First-principles data

CCSD(T)//ωB97X-D3(BJ) gives the gas-phase dissociation MoCl3(NH2) → MoCl2(NH2) + Cl (remark: not checked against measurements) a bond dissociation energy at 0 K of 3.31 eV.
r2SCAN+rVV10//rev-vdW-DF2 predicts that the surface step CH₂C(O)CHC(CH)O* + O* → CH₂C(O)CHC(C)O* + OH* on the (0001) face of ruthenium (remark: not checked against measurements) has a reaction energy (each species adsorbed separately) of 0.51 eV.